{"formula": "Sc1 Si1", "sg": "Cmcm", "case": "complex of one Si atom on an Sc site and one Sc vacancy", "xc": "DFT-r2SCAN", "remark": "not checked against measurements; its lowest form is 2 × Sc vacancy plus Si interstitial; a lower path may exist", "saddle-point volume minus initial-state volume for a jump along c [Å³]": 4.7, "attempt frequency ν* along the c axis (Vineyard) [THz]": 14, "magnitude of the imaginary frequency at the saddle point along c [THz]": 2.9}
{"formula": "Mo5 Si3", "sg": "I4/mcm", "case": "V_Mo-V_Si divacancy", "xc": "DFT-r2SCAN", "remark": "not checked against measurements; a lower path may exist", "pressure derivative of the migration enthalpy, ∂Hm/∂p, for jumps within the basal plane [Å³]": 2.7, "ν* (Vineyard), ⊥ c [THz]": 15, "magnitude of the imaginary frequency at the saddle point for basal-plane migration [THz]": 3.9}
{"formula": "LiAl", "sg": "Fd-3m", "case": "interstitial Li", "xc": "DFT-r2SCAN", "remark": "not checked against measurements", "ΔVm [Å³]": 1.8, "effective attempt frequency ν* from the Vineyard formula [THz]": 2.8, "imaginary mode frequency at the transition state (absolute value) [THz]": 1.9}
{"formula": "Al3 Ir1", "sg": "P6_3/mmc", "case": "complex of one Ir atom on an Al site and one Al vacancy", "xc": "DFT-r2SCAN", "remark": "not checked against measurements; a lower path may exist; a lower form of the defect may exist; the crystal distorts easily, so it may depend on the cell", "pressure derivative of the migration enthalpy, ∂Hm/∂p, for jumps within the basal plane [Å³]": 8.8, "ν* (Vineyard), ⊥ c [THz]": 1.8, "magnitude of the imaginary frequency at the saddle point for basal-plane migration [THz]": 1.9}
{"formula": "Hf1 Si1", "sg": "Pnma", "case": "complex of one Si atom on an Hf site and one Hf vacancy", "xc": "DFT-r2SCAN", "remark": "not checked against measurements; a lower path may exist", "saddle-point volume minus initial-state volume for a jump along c [Å³]": 9.0, "attempt frequency ν* along the c axis (Vineyard) [THz]": 3.3, "magnitude of the imaginary frequency at the saddle point along c [THz]": 1.1}
{"formula": "AuAl", "sg": "P21/m", "case": "Al on Au's site paired with one Au vacancy, cell with β = 92°", "xc": "DFT-r2SCAN", "remark": "not checked against measurements; a lower path may exist; the path runs obliquely to this direction", "migration volume Vm across (001) [Å³]": 5.3, "ν* (Vineyard) for the hop across (001) [THz]": 17, "magnitude of the imaginary frequency at the saddle point across (001) [THz]": 1.4}
{"formula": "Pt2 Si1", "sg": "I4/mmm", "case": "interstitial Pt (Pt_i)", "xc": "DFT-r2SCAN", "remark": "not checked against measurements", "pressure derivative of the migration enthalpy, ∂Hm/∂p, for jumps within the basal plane [Å³]": 5.0, "ν* (Vineyard), ⊥ c [THz]": 3.5, "magnitude of the imaginary frequency at the saddle point for basal-plane migration [THz]": 0.9}
{"formula": "Al1 Re2", "sg": "I4/mmm", "case": "interstitial Re (Re_i)", "xc": "DFT-r2SCAN", "remark": "not checked against measurements; a lower path may exist", "pressure derivative of the migration enthalpy, ∂Hm/∂p, for jumps within the basal plane [Å³]": -0.6, "ν* (Vineyard), ⊥ c [THz]": 35, "magnitude of the imaginary frequency at the saddle point for basal-plane migration [THz]": 1.7}
{"formula": "Si2 Ti1", "sg": "Cmcm", "case": "V_Ti-V_Si divacancy", "xc": "DFT-r2SCAN", "remark": "not checked against measurements; a lower path may exist", "saddle-point volume minus initial-state volume for a jump along c [Å³]": 0.5, "attempt frequency ν* along the c axis (Vineyard) [THz]": 120, "magnitude of the imaginary frequency at the saddle point along c [THz]": 4.3}
{"formula": "Pd2 Si1", "sg": "P-62m", "case": "Si vacancy (V_Si)", "xc": "DFT-r2SCAN", "remark": "not checked against measurements; a lower path may exist; the crystal distorts easily, so it may depend on the cell", "pressure derivative of the migration enthalpy, ∂Hm/∂p, for jumps within the basal plane [Å³]": 2.9, "magnitude of the imaginary frequency at the saddle point for basal-plane migration [THz]": 2.9}
{"formula": "Al2Lu", "sg": "Fd-3m", "case": "Al-Lu divacancy", "xc": "DFT-r2SCAN", "remark": "not checked against measurements", "ΔVm [Å³]": 1.9, "effective attempt frequency ν* from the Vineyard formula [THz]": 9.8, "imaginary mode frequency at the transition state (absolute value) [THz]": 4.0}
{"formula": "Al1 Pd1", "sg": "P2_13", "case": "Pd vacancy (V_Pd)", "xc": "DFT-r2SCAN", "remark": "not checked against measurements", "ΔVm [Å³]": 5.6, "effective attempt frequency ν* from the Vineyard formula [THz]": 11, "imaginary mode frequency at the transition state (absolute value) [THz]": 2.7}
{"formula": "Al1 Zr3", "sg": "Pm-3m", "case": "interstitial Al (Al_i)", "xc": "DFT-r2SCAN", "remark": "not checked against measurements", "ΔVm [Å³]": -0.2, "effective attempt frequency ν* from the Vineyard formula [THz]": 2.8, "imaginary mode frequency at the transition state (absolute value) [THz]": 1.7}
{"formula": "Co1 Si1", "sg": "P2_13", "case": "complex of one Si atom on an Co site and one Co vacancy", "xc": "DFT-r2SCAN", "remark": "not checked against measurements", "ΔVm [Å³]": 5.5, "effective attempt frequency ν* from the Vineyard formula [THz]": 29, "imaginary mode frequency at the transition state (absolute value) [THz]": 4.0}
{"formula": "Ni1 Si1", "sg": "Pnma", "case": "complex of one Ni atom on an Si site and one Si vacancy", "xc": "DFT-r2SCAN", "remark": "not checked against measurements; its lowest form is Ni vacancy plus 2 × Ni on Si's site; uses lower magnetic states in which it wasn't relaxed", "activation volume of migration along the b axis [Å³]": 5.8, "attempt frequency for hops along the b axis (Vineyard theory) [THz]": 0.15, "absolute value of the imaginary vibrational frequency of the transition state for the hop along b [THz]": 1.8}
{"formula": "Al3 Nb1", "sg": "I4/mmm", "case": "complex of one Al atom on an Nb site and one Nb vacancy, D022 structure", "xc": "DFT-r2SCAN", "remark": "not checked against measurements", "saddle-point volume minus initial-state volume for a jump along c [Å³]": 5.9, "attempt frequency ν* along the c axis (Vineyard) [THz]": 1100, "magnitude of the imaginary frequency at the saddle point along c [THz]": 3.5}
{"formula": "Pd1 Si1", "sg": "Pnma", "case": "Pd vacancy (V_Pd)", "xc": "DFT-r2SCAN", "remark": "not checked against measurements; a lower path may exist", "saddle-point volume minus initial-state volume for a jump along c [Å³]": 5.2, "attempt frequency ν* along the c axis (Vineyard) [THz]": 51, "magnitude of the imaginary frequency at the saddle point along c [THz]": 3.7}
{"formula": "TaSi2", "sg": "P6222", "case": "Ta vacancy", "xc": "DFT-r2SCAN", "remark": "not checked against measurements; a lower path may exist", "saddle-point volume minus initial-state volume for a jump along c [Å³]": 8.1, "attempt frequency ν* along the c axis (Vineyard) [THz]": 680, "magnitude of the imaginary frequency at the saddle point along c [THz]": 3.0}
{"formula": "Si1 Zr2", "sg": "I4/mcm", "case": "interstitial Zr (Zr_i)", "xc": "DFT-r2SCAN", "remark": "not checked against measurements", "saddle-point volume minus initial-state volume for a jump along c [Å³]": 1.2, "attempt frequency ν* along the c axis (Vineyard) [THz]": 37, "magnitude of the imaginary frequency at the saddle point along c [THz]": 1.7}
{"formula": "Nb1 Si2", "sg": "P6_222", "case": "Si vacancy (V_Si)", "xc": "DFT-r2SCAN", "remark": "not checked against measurements", "pressure derivative of the migration enthalpy, ∂Hm/∂p, for jumps within the basal plane [Å³]": 2.2, "ν* (Vineyard), ⊥ c [THz]": 3.9, "magnitude of the imaginary frequency at the saddle point for basal-plane migration [THz]": 2.3}
{"formula": "Al3 Zr4", "sg": "P6/mmm", "case": "V_Zr-V_Al divacancy", "xc": "DFT-r2SCAN", "remark": "not checked against measurements; a lower path may exist; uses lower magnetic states in which it wasn't relaxed", "saddle-point volume minus initial-state volume for a jump along c [Å³]": 4.8, "attempt frequency ν* along the c axis (Vineyard) [THz]": 5.9, "magnitude of the imaginary frequency at the saddle point along c [THz]": 2.6}
{"formula": "RhSi", "sg": "Pnma", "case": "Si on Rh's site paired with one Rh vacancy", "xc": "DFT-r2SCAN", "remark": "not checked against measurements; a lower path may exist", "a-axis migration volume [Å³]": 5.8, "Vineyard attempt frequency along a [THz]": 40, "imaginary mode frequency at the transition state (absolute value), hop along a [THz]": 2.8}
{"formula": "Ta2Si", "sg": "I4/mcm", "case": "Ta on Si's site paired with one Si vacancy", "xc": "DFT-r2SCAN", "remark": "not checked against measurements", "saddle-point volume minus initial-state volume for a jump along c [Å³]": 4.7, "attempt frequency ν* along the c axis (Vineyard) [THz]": 53, "magnitude of the imaginary frequency at the saddle point along c [THz]": 5.6}
{"formula": "Ni1 Si2", "sg": "Fm-3m", "case": "interstitial Si (Si_i)", "xc": "DFT-r2SCAN", "remark": "not checked against measurements; its lowest form is Si on Ni's site plus Ni interstitial", "ΔVm [Å³]": -6.2, "effective attempt frequency ν* from the Vineyard formula [THz]": 2.8, "imaginary mode frequency at the transition state (absolute value) [THz]": 2.9}
{"formula": "Si2 V1", "sg": "P6_222", "case": "interstitial Si (Si_i)", "xc": "DFT-r2SCAN", "remark": "not checked against measurements", "pressure derivative of the migration enthalpy, ∂Hm/∂p, for jumps within the basal plane [Å³]": -0.2, "ν* (Vineyard), ⊥ c [THz]": 25, "magnitude of the imaginary frequency at the saddle point for basal-plane migration [THz]": 3.0}
{"formula": "Si1 Y1", "sg": "Cmcm", "case": "interstitial Si (Si_i)", "xc": "DFT-r2SCAN", "remark": "not checked against measurements; a lower path may exist", "activation volume of migration along the b axis [Å³]": 4.5, "attempt frequency for hops along the b axis (Vineyard theory) [THz]": 7.6, "absolute value of the imaginary vibrational frequency of the transition state for the hop along b [THz]": 3.8}
{"formula": "Hf2 Si1", "sg": "I4/mcm", "case": "complex of one Hf atom on an Si site and one Si vacancy", "xc": "DFT-r2SCAN", "remark": "not checked against measurements; a lower path may exist", "pressure derivative of the migration enthalpy, ∂Hm/∂p, for jumps within the basal plane [Å³]": 14.0, "ν* (Vineyard), ⊥ c [THz]": 180, "magnitude of the imaginary frequency at the saddle point for basal-plane migration [THz]": 4.7}
{"formula": "Al1 Zr1", "sg": "Cmcm", "case": "complex of one Al atom on an Zr site and one Zr vacancy", "xc": "DFT-r2SCAN", "remark": "not checked against measurements; its lowest form is Al vacancy plus 2 × Al on Zr's site; uses lower magnetic states in which it wasn't relaxed", "a-axis migration volume [Å³]": 8.3, "Vineyard attempt frequency along a [THz]": 4.5, "imaginary mode frequency at the transition state (absolute value), hop along a [THz]": 1.9}
{"formula": "Al3 V1", "sg": "I4/mmm", "case": "vanadium vacancy (Vac_V), D022 structure", "xc": "DFT-r2SCAN", "remark": "not checked against measurements; uses lower magnetic states in which it wasn't relaxed", "pressure derivative of the migration enthalpy, ∂Hm/∂p, for jumps within the basal plane [Å³]": 6.4, "ν* (Vineyard), ⊥ c [THz]": 200, "magnitude of the imaginary frequency at the saddle point for basal-plane migration [THz]": 2.0}
{"formula": "Co1 Si2", "sg": "Fm-3m", "case": "V_Co-V_Si divacancy", "xc": "DFT-r2SCAN", "remark": "not checked against measurements", "ΔVm [Å³]": -1.1, "imaginary mode frequency at the transition state (absolute value) [THz]": 5.3}
{"formula": "W5Si3", "sg": "I4/mcm", "case": "Si vacancy", "xc": "DFT-r2SCAN", "remark": "not checked against measurements", "saddle-point volume minus initial-state volume for a jump along c [Å³]": 3.2, "attempt frequency ν* along the c axis (Vineyard) [THz]": 3.0, "magnitude of the imaginary frequency at the saddle point along c [THz]": 5.8}
{"formula": "Al1 Hf1", "sg": "Cmcm", "case": "complex of one Al atom on an Hf site and one Hf vacancy", "xc": "DFT-r2SCAN", "remark": "not checked against measurements; its lowest form is Al vacancy plus 2 × Al on Hf's site; a lower path may exist", "activation volume of migration along the b axis [Å³]": 4.9, "attempt frequency for hops along the b axis (Vineyard theory) [THz]": 6.7, "absolute value of the imaginary vibrational frequency of the transition state for the hop along b [THz]": 3.1}